Formula	Space group	Theory	Result
Sr2CaZn3	No. 123	DFT (r2SCAN)	worst-axis resistivity scaling figure of merit ρ0 × λ 18.1 ×10⁻¹⁶ Ω m²
NiSnBi	No. 166	r2SCAN+rVV10	worst-axis resistivity scaling figure of merit ρ0 × λ 23.2 ×10⁻¹⁶ Ω m²
Sr2CaTaO6	No. 12	DFT (r2SCAN)	worst-axis resistivity scaling figure of merit ρ0 × λ 79.1 ×10⁻¹⁶ Ω m²; transport spin polarisation -100 %
Th2CP	No. 166	DFT (r2SCAN)	worst-axis resistivity scaling figure of merit ρ0 × λ 18.8 ×10⁻¹⁶ Ω m²
YRhPdAu	No. 47	DFT (r2SCAN)	worst-axis resistivity scaling figure of merit ρ0 × λ 15.2 ×10⁻¹⁶ Ω m²
LaOs2Si2	No. 139	DFT (r2SCAN)	worst-axis resistivity scaling figure of merit ρ0 × λ 23.5 ×10⁻¹⁶ Ω m²
Rh3Pt4Cu2	No. 12	DFT (r2SCAN)	worst-axis resistivity scaling figure of merit ρ0 × λ 16.0 ×10⁻¹⁶ Ω m²
Ba3Mn2PuO9	No. 164	r2SCAN+U	worst-axis resistivity scaling figure of merit ρ0 × λ 458 ×10⁻¹⁶ Ω m²; transport spin polarisation 100 %
Mg6Rh5Pt	No. 71	DFT (r2SCAN)	worst-axis resistivity scaling figure of merit ρ0 × λ 11.2 ×10⁻¹⁶ Ω m²
SrMnIrSi2	I-4m2	DFT (r2SCAN)	worst-axis resistivity scaling figure of merit ρ0 × λ 26.1 ×10⁻¹⁶ Ω m²; transport spin polarisation 38 %
Ta2Se3	No. 11	DFT (r2SCAN)	worst-axis resistivity scaling figure of merit ρ0 × λ 83.0 ×10⁻¹⁶ Ω m²
Ti3In3Al2	No. 189	DFT (r2SCAN)	worst-axis resistivity scaling figure of merit ρ0 × λ 56.5 ×10⁻¹⁶ Ω m²
VPt2Zn	No. 123	DFT (r2SCAN)	worst-axis resistivity scaling figure of merit ρ0 × λ 16.9 ×10⁻¹⁶ Ω m²
Pd2ZrTe4	No. 63	DFT (r2SCAN)	worst-axis resistivity scaling figure of merit ρ0 × λ 76.6 ×10⁻¹⁶ Ω m²
LaMnCoC2	No. 119	DFT (r2SCAN)	worst-axis resistivity scaling figure of merit ρ0 × λ 45.1 ×10⁻¹⁶ Ω m²
HfRh5Al4	No. 123	DFT (r2SCAN)	worst-axis resistivity scaling figure of merit ρ0 × λ 21.5 ×10⁻¹⁶ Ω m²
LaPtCuSi2	No. 119	DFT (r2SCAN)	worst-axis resistivity scaling figure of merit ρ0 × λ 16.1 ×10⁻¹⁶ Ω m²
Nb2RhTe6	No. 12	r2SCAN+rVV10	worst-axis resistivity scaling figure of merit ρ0 × λ 73.2 ×10⁻¹⁶ Ω m²
La2Cu2AsO2Te	No. 99	DFT (r2SCAN)	worst-axis resistivity scaling figure of merit ρ0 × λ 816 ×10⁻¹⁶ Ω m²
TaVP4	No. 8	DFT (r2SCAN)	worst-axis resistivity scaling figure of merit ρ0 × λ 357 ×10⁻¹⁶ Ω m²
As3P	No. 25	DFT (r2SCAN)	worst-axis resistivity scaling figure of merit ρ0 × λ 142 ×10⁻¹⁶ Ω m²
Fe6RhIr	No. 123	DFT (r2SCAN)	worst-axis resistivity scaling figure of merit ρ0 × λ 14.4 ×10⁻¹⁶ Ω m²; transport spin polarisation 53 %
Y3ZnGa	No. 63	DFT (r2SCAN)	worst-axis resistivity scaling figure of merit ρ0 × λ 58.3 ×10⁻¹⁶ Ω m²
CrRuIr2	P4/mmm	DFT (r2SCAN)	worst-axis resistivity scaling figure of merit ρ0 × λ 6.77 ×10⁻¹⁶ Ω m²; transport spin polarisation 27 %
V3Pd5	Cmmm	DFT (r2SCAN)	worst-axis resistivity scaling figure of merit ρ0 × λ 17.2 ×10⁻¹⁶ Ω m²
CuAu4Zn3	No. 139	DFT (r2SCAN)	worst-axis resistivity scaling figure of merit ρ0 × λ 8.56 ×10⁻¹⁶ Ω m²
Ca6AgIn2	No. 164	DFT (r2SCAN)	worst-axis resistivity scaling figure of merit ρ0 × λ 116 ×10⁻¹⁶ Ω m²; transport spin polarisation 19 %
ordered AuIn0.75Ga0.25	No. 13	DFT (r2SCAN)	worst-axis resistivity scaling figure of merit ρ0 × λ 12.8 ×10⁻¹⁶ Ω m²
YbGa2Se4	No. 66	r2SCAN+rVV10	worst-axis resistivity scaling figure of merit ρ0 × λ 613 ×10⁻¹⁶ Ω m²
Y4Ni3Ge	No. 25	DFT (r2SCAN)	worst-axis resistivity scaling figure of merit ρ0 × λ 51.2 ×10⁻¹⁶ Ω m²
Y6Ir2Ge	No. 71	DFT (r2SCAN)	worst-axis resistivity scaling figure of merit ρ0 × λ 50.6 ×10⁻¹⁶ Ω m²
SrSbAs	No. 35	r2SCAN+rVV10	worst-axis resistivity scaling figure of merit ρ0 × λ 159 ×10⁻¹⁶ Ω m²